[DFT (r2SCAN)] TcTi₇Al₁₆O₄₀ (Fmm2, no. 42) (remark: the magnetic order is undecided): largest atomic moment = 1.58 μB, magnetisation = 0.05 T, lead of parallel spins over the best other order = 0.0 meV per magnetic atom
[r²SCAN+U] VTi₄O₈ (P1, no. 1): largest atomic moment = 1.87 μB, magnetisation = 0.00 T, lead of parallel spins over the best other order = -13 meV per magnetic atom
[DFT (r2SCAN)] Fe₁₂Tc (R3̄, no. 148): largest atomic moment = 2.81 μB, magnetisation = 2.34 T, size of the spin polarisation at Fermi level = 29 %, lead of parallel spins over the best other order = 132 meV per magnetic atom
[r²SCAN+U] Tl2Mn3F8 (Cmmm): largest atomic moment = 4.23 μB, magnetisation = 0.00 T, lead of parallel spins over the best other order = -22 meV per magnetic atom